DFT results

| formula | system | method | remark | result |
|---|---|---|---|---|
| isolated neutral Ar–Ta diatomic system | lowest state found, referenced to the free atoms | scalar-relativistic CCSD(T) | not checked against measurements | energy relative to the separated atoms at R = 0.45 Å 2470.2 eV; energy relative to the separated atoms at R = 0.5 Å 1767.0 eV; energy relative to the separated atoms at R = 0.6 Å 970.4 eV; energy relative to the separated atoms at R = 0.7 Å 575.3 eV; energy relative to the separated atoms at R = 0.8 Å 353.1 eV; energy relative to the separated atoms at R = 0.9 Å 220.6 eV |
| isolated neutral Ca–Rh diatomic system | lowest state found, referenced to the free atoms | scalar-relativistic Hartree-Fock | not checked against measurements | energy relative to the separated atoms at R = 0.6 Å 911.2 eV; energy relative to the separated atoms at R = 0.7 Å 535.5 eV; energy relative to the separated atoms at R = 0.8 Å 310.8 eV; energy relative to the separated atoms at R = 0.9 Å 185.6 eV; energy relative to the separated atoms at R = 1 Å 114.4 eV; energy relative to the separated atoms at R = 1.1 Å 72.16 eV |
| isolated neutral Sb–Os diatomic system | lowest state found, referenced to the free atoms | scalar-relativistic LDA | not checked against measurements; lacks spin-orbit coupling, which matters here | energy relative to the separated atoms at R = 1.8 Å 3.314 eV; energy relative to the separated atoms at R = 2 Å -2.498 eV; energy relative to the separated atoms at R = 2.2 Å -4.311 eV |
| an isolated pair of neutral P atoms | lowest electronic state found, relative to the separate atoms | scalar-relativistic LDA | not checked against measurements | energy relative to the separated atoms at R = 0.4 Å 1099.2 eV; energy relative to the separated atoms at R = 0.45 Å 805.4 eV; energy relative to the separated atoms at R = 0.5 Å 593.0 eV; energy relative to the separated atoms at R = 0.6 Å 339.1 eV; energy relative to the separated atoms at R = 0.7 Å 207.7 eV; energy relative to the separated atoms at R = 0.8 Å 134.1 eV |
| isolated neutral Ca–Hf diatomic system | lowest state found, referenced to the free atoms | scalar-relativistic ωB97M-V | not checked against measurements; lacks spin-orbit coupling, which matters here | energy relative to the separated atoms at R = 2.8 Å 0.287 eV |
| isolated neutral Na–Ni diatomic system | lowest state found, referenced to the free atoms | scalar-relativistic MP2 | not checked against measurements | energy relative to the separated atoms at R = 1.1 Å 28.66 eV; energy relative to the separated atoms at R = 1.2 Å 17.69 eV; energy relative to the separated atoms at R = 1.3 Å 11.10 eV; energy relative to the separated atoms at R = 1.4 Å 7.060 eV; energy relative to the separated atoms at R = 1.5 Å 4.495 eV; energy relative to the separated atoms at R = 1.6 Å 2.790 eV |
| isolated neutral Cl–Ga diatomic system | lowest state found, referenced to the free atoms | scalar-relativistic PBE0 | not checked against measurements | energy relative to the separated atoms at R = 0.5 Å 1028.2 eV; energy relative to the separated atoms at R = 0.6 Å 561.7 eV; energy relative to the separated atoms at R = 0.7 Å 316.1 eV; energy relative to the separated atoms at R = 0.8 Å 189.7 eV; energy relative to the separated atoms at R = 0.9 Å 119.9 eV; energy relative to the separated atoms at R = 1 Å 77.85 eV |
| isolated neutral Al–Rh diatomic system | lowest state found, referenced to the free atoms | scalar-relativistic MP2 | not checked against measurements | energy relative to the separated atoms at R = 1.8 Å -3.071 eV; energy relative to the separated atoms at R = 2 Å -4.453 eV |
| an isolated pair of neutral F and Mg atoms | lowest electronic state found, relative to the separate atoms | scalar-relativistic CCSD(T) | not checked against measurements | energy relative to the separated atoms at R = 0.4 Å 540.8 eV; energy relative to the separated atoms at R = 0.45 Å 388.4 eV; energy relative to the separated atoms at R = 0.5 Å 285.7 eV; energy relative to the separated atoms at R = 0.6 Å 166.3 eV; energy relative to the separated atoms at R = 0.7 Å 106.8 eV; energy relative to the separated atoms at R = 0.8 Å 73.52 eV |
| isolated neutral P–Ge diatomic system | lowest state found, referenced to the free atoms | scalar-relativistic ωB97M-V | not checked against measurements | energy relative to the separated atoms at R = 0.2 Å 9092.5 eV; energy relative to the separated atoms at R = 0.25 Å 5678.2 eV; energy relative to the separated atoms at R = 0.3 Å 3681.5 eV; energy relative to the separated atoms at R = 0.35 Å 2481.3 eV; energy relative to the separated atoms at R = 0.4 Å 1743.1 eV; energy relative to the separated atoms at R = 0.45 Å 1271.0 eV |
| an isolated pair of neutral Al and I atoms | lowest electronic state found, relative to the separate atoms | scalar-relativistic ωB97M-V | not checked against measurements | energy relative to the separated atoms at R = 0.25 Å 7375.9 eV; energy relative to the separated atoms at R = 0.3 Å 4919.5 eV; energy relative to the separated atoms at R = 0.35 Å 3416.0 eV; energy relative to the separated atoms at R = 0.4 Å 2412.3 eV; energy relative to the separated atoms at R = 0.45 Å 1747.6 eV; energy relative to the separated atoms at R = 0.5 Å 1300.5 eV |
| isolated neutral C–Bi diatomic system | lowest state found, referenced to the free atoms | scalar-relativistic MP2 | not checked against measurements; lacks spin-orbit coupling, which matters here | energy relative to the separated atoms at R = 0.8 Å 169.9 eV; energy relative to the separated atoms at R = 0.9 Å 106.2 eV; energy relative to the separated atoms at R = 1 Å 67.05 eV; energy relative to the separated atoms at R = 1.1 Å 41.93 eV; energy relative to the separated atoms at R = 1.2 Å 25.43 eV; energy relative to the separated atoms at R = 1.3 Å 14.55 eV |